Simulation summary

According to RPBE//rev-vdW-DF2, the Si₃H₈* → SiH₃SiH₂SiH₂* + H* step on a CoSi(100) slab with Co/Si termination and 3.2 Me-amd per nm² already adsorbed (1.56 nm² cell, Me-amd: N,N'-dimethylacetamidinate) (remark: the layer rearranges into a lower form than its reference; the layer has a lower arrangement that the search missed) has an Ea of the reverse step, with the products adsorbed apart as the reference of 0.76 eV. According to RPBE//rev-vdW-DF2, the splitting of surface-bound SiH₂Cl₂ into adsorbed SiH₂Cl and one chlorine adatom on the silicon-terminated (101̄2) face of NbSi₂ precovered with 6.5 bromine atoms per square nanometer (cell cross-section 1.53 nm^2) (remark: the surface itself rearranges; the layer rearranges into a higher form than its reference, and a lower one may exist; only an estimate, as no saddle converged) has an Ea of the reverse step, with the products adsorbed apart as the reference of 0.69 eV and a saddle-point energy with respect to the gaseous reactant of 2.22 eV. At the RPBE//rev-vdW-DF2 level, the SiH₃Cl* → SiH₃* + Cl* step on a NiSi(111) slab with Ni/Si termination and 1.9 Me-amd per nm² already adsorbed (1.54 nm² cell, Me-amd: N,N'-dimethylacetamidinate) (remark: the layer rearranges into a higher form than its reference, and a lower one may exist; the saddle has no imaginary mode on a rigid slab; the search may have missed a lower arrangement of the layer; a lower path, on which other bonds change too, may exist; the barrier may be too low, as DFT didn't follow the whole path; getting through the layer probably has a higher barrier) shows an Ea of the reverse step, with the products adsorbed apart as the reference of 2.34 eV. According to optB88-vdW//rev-vdW-DF2, the reaction HCl* → Cl* + H* on Ru/Si-terminated CsCl-type RuSi(110) precovered with 3.1 Cl per nm² (cell cross-section 0.97 nm^2) (remark: the same calculation in rev-vdW-DF2 missed its lab check on clean surfaces' barriers) has an Ea of the reverse step, with the products adsorbed apart as the reference of 0.97 eV and a transition-state destabilisation relative to the clean surface, both energies referenced to the gas (positive = less stable) of 0.00 eV. At the rev-vdW-DF2 level, the SiH₃SiH₂–H bond-breaking step Si₂H₆* → SiH₃SiH₂* + H* on Si-terminated t-WSi₂(112) with 4.8 CH₃ nm⁻² preadsorbed (cell cross-section 1.24 nm^2) (remark: this method missed its lab check on clean surfaces' barriers; the layer rearranges into a higher form than its reference, and a lower one may exist) shows an Ea of the reverse step, with the products adsorbed apart as the reference of 0.61 eV. According to RPBE//rev-vdW-DF2, CH₃OH* dissociation to CH₃O* + H* on Cl/Ir(111) with 7.8 Cl atoms/nm² (cell cross-section 1.03 nm^2) (remark: the layer rearranges into a higher form than its reference, and a lower one may exist; the search may have missed a lower arrangement of the layer) has an Ea of the reverse step, with the products adsorbed apart as the reference of 0.41 eV, a saddle-point energy with respect to the gaseous reactant of 1.89 eV and a transition-state destabilisation relative to the clean surface, both energies referenced to the gas (positive = less stable) of 1.12 eV. According to rev-vdW-DF2, HCHO* → HCO* + H* on Ru(0001) with 1.3 2,3-dimethylbutadiene molecules per nm² preadsorbed (1.59 nm² cell, dmbd: 2,3-dimethylbutadiene) (remark: this method missed its lab check on clean surfaces' barriers; an adsorbed state may be short-lived) has an Ea of the reverse step, with the products adsorbed apart as the reference of 0.46 eV.